| formula | symmetry | case | theory | calculated bandgap [eV] |
|---|---|---|---|---|
| In2S2Te | R3m | -2.25% uniaxial strain along [0001], other dimensions held | DFT-LDA | 0.00 |
| Pd$_8$CeLa$_3$Cd$_4$ | R-3m | - | DFT (PBEsol) | 0.00 |
| BiTi$_2$Sb$_3$ | Fmm2 | biaxially strained by +1% in the (001) plane | GAM | 0.00 |
| C8H5ClP4 | P-1 | - | HSE06+D3(BJ) | 2.06 |
| CsTlIn2Cl4 | P2/m | - | MN15-L | 1.99 |
| MgPbSSe | R3m | - | hybrid DFT (HSE06) | 0.63 |
| BeCdMg$_4$S$_6$ | P2/m | - | DFT (PBEsol) | 1.74 |
| Al$_3$RhPt$_2$ | P4/mmm | - | DFT (r2SCAN) | 0.00 |
| SnGe$_8$C | R3m | - | GFN1-xTB (tight binding) | 0.00 |
| Cu2Bi | P63/mmc | on the lattice of Cu2In | hybrid DFT (HSE06) | 0.00 |
| Sc5RhPd4 | P4/mmm | - | PBEsol+DMFT | 0.00 |
| Pd$_7$Fe | Fm-3m | biaxially strained by +1.5% in the (110) plane | PBEsol+DMFT | 0.00 |